First-principles data

compound  symmetry  case  functional  remark  result
orthorhombic NiSi (nickel monosilicide)  Pnma, #62  free-standing 1.17 nm thick (010) film, 7 atomic planes, ordered array of 3.5 Cl adatoms per nm² on the upper surface, at 300 K, current flow in the [100] direction, resolved by projecting onto atom-centered spheres  DFT (r2SCAN)  -  fraction of the ballistic conductance carried by the adsorbed Cl atoms 0.7 %; layer-resolved ballistic conductance fraction (layer 1 from the top, mixed Ni–Si plane) 16.0 %; layer-resolved ballistic conductance fraction (layer 2 from the top, mixed Ni–Si plane) 12.7 %; layer-resolved ballistic conductance fraction (layer 3 from the top, mixed Ni–Si plane) 12.5 %; layer-resolved ballistic conductance fraction (layer 4 from the top, mixed Ni–Si plane) 12.6 %; layer-resolved ballistic conductance fraction (layer 5 from the top, mixed Ni–Si plane) 12.6 %
tetragonal NbAs (niobium arsenide)  I41md, #109  free-standing 2.95 nm thick (001) film, asymmetric slab of 20 atomic layers, Nb-terminated top surface with an ordered N adlayer at 8.3 atoms/nm², T = 300 K, transport along the lower-conductance in-plane <100> direction, projected onto atomic spheres  DFT (r2SCAN)  -  fraction of the ballistic conductance carried by the adsorbed N atoms 5.4 %; fraction of the ballistic conductance carried by layer 1 from the top (Nb) 9.5 %; fraction of the ballistic conductance carried by layer 2 from the top (As) 4.1 %; fraction of the ballistic conductance carried by layer 3 from the top (Nb) 12.8 %; fraction of the ballistic conductance carried by layer 4 from the top (As) 1.4 %; fraction of the ballistic conductance carried by layer 5 from the top (Nb) 6.6 %
trigonal Al3Pd2  P-3m1, #164  free-standing 2.06 nm thick (0001) film, 20 atomic layers thick, Al surface and Pd subsurface layers 1.02 Å apart on each side before relaxation, [11-20] transport at 300 K, resolved by projection onto atom-centered spheres  DFT (r2SCAN)  -  fraction of the ballistic conductance carried by layer 1 from the top (Al) 1.8 %; fraction of the ballistic conductance carried by layer 2 from the top (Pd) 9.1 %; fraction of the ballistic conductance carried by layer 3 from the top (Al) 1.9 %; fraction of the ballistic conductance carried by layer 4 from the top (Pd) 9.5 %; fraction of the ballistic conductance carried by layer 5 from the top (Al) 1.7 %; fraction of the ballistic conductance carried by layer 6 from the top (Al) 1.9 %
cubic Ta (tantalum)  Im-3m, #229  free-standing 1.54 nm diameter [110] nanowire, 48 atoms per unit cell, T = 300 K, transport along the wire axis, projected onto atomic spheres  DFT (r2SCAN)  magnetic here, unlike the bulk, perhaps spuriously; functionals differ widely on its moments  ballistic conductance projected onto the under-coordinated atoms, normalised to the total 60.0 %
hexagonal TaN (tantalum nitride)  P-6m2, #187  free-standing 1.3 nm thick (0001) film, 9-atomic-layer slab, Ta termination on both surfaces, ordered N overlayer adsorbed on the upper one at a coverage of 6.7 atoms/nm², 300 K, current ∥ [11-20], atomic-sphere projection  DFT (r2SCAN)  a slightly lower magnetic state may exist  fraction of the ballistic conductance carried by layer 6 from the top (N) 0.3 %; fraction of the ballistic conductance carried by layer 7 from the top (Ta) 5.5 %; fraction of the ballistic conductance carried by layer 8 from the top (N) 2.2 %; fraction of the ballistic conductance carried by layer 9 from the top (Ta) 52.0 %
tetragonal Al3Os2  I4/mmm, #139  free-standing 2.12 nm thick (001) film, 15 atomic layers thick, Al surface and Os subsurface layers 1.26 Å apart on each side before relaxation, [010] transport at 300 K, resolved by projection onto atom-centered spheres  DFT (r2SCAN)  -  fraction of the ballistic conductance carried by layer 1 from the top (Al) 1.0 %; fraction of the ballistic conductance carried by layer 2 from the top (Os) 15.7 %; fraction of the ballistic conductance carried by layer 3 from the top (Al) 0.5 %; fraction of the ballistic conductance carried by layer 4 from the top (Os) 12.6 %; fraction of the ballistic conductance carried by layer 5 from the top (Al) 1.5 %; fraction of the ballistic conductance carried by layer 6 from the top (Al) 1.0 %
orthorhombic TiSi2 (titanium disilicide)  Fddd, #70  free-standing 0.87 nm thick (111) film, cell setting a shortest and c longest, 14 layers thick, Si termination top and bottom with the cut 0.28 Å above the next Si layer, ordered adsorbed F at 4.4 nm⁻² on the top side only, 300 K, current flowing along [1-10], decomposed by projecting onto atomic spheres  DFT (r2SCAN)  -  fraction of the ballistic conductance carried by layer 6 from the top (Si) 1.7 %; fraction of the ballistic conductance carried by layer 7 from the top (Si) 1.8 %; fraction of the ballistic conductance carried by layer 8 from the top (Si) 2.0 %; fraction of the ballistic conductance carried by layer 9 from the top (Si) 1.8 %; fraction of the ballistic conductance carried by layer 10 from the top (Ti) 19.8 %; fraction of the ballistic conductance carried by layer 11 from the top (Ti) 22.0 %
trigonal Al3Pt2  P-3m1, #164  free-standing 0.42 nm thick (01-12) film, 6-layer slab at 300 K, current in the [2-1-10] direction, from site projections within atomic spheres  DFT (r2SCAN)  -  fraction of the ballistic conductance carried by layer 1 from the top (Al) 4.6 %; layer-resolved ballistic conductance fraction (layer 2 from the top, mixed Al–Pt plane) 41.2 %; fraction of the ballistic conductance carried by layer 3 from the top (Al) 4.3 %
hexagonal NbSi2 (niobium disilicide)  P6222, #180  free-standing 2.2 nm thick (0001) film, 10-layer slab at 300 K, current in the [11-20] direction, from site projections within atomic spheres  DFT (r2SCAN)  -  layer-resolved ballistic conductance fraction (layer 7 from the top, mixed Nb–Si plane) 6.2 %; layer-resolved ballistic conductance fraction (layer 8 from the top, mixed Nb–Si plane) 8.0 %; layer-resolved ballistic conductance fraction (layer 9 from the top, mixed Nb–Si plane) 7.3 %; layer-resolved ballistic conductance fraction (layer 10 from the top, mixed Nb–Si plane) 18.3 %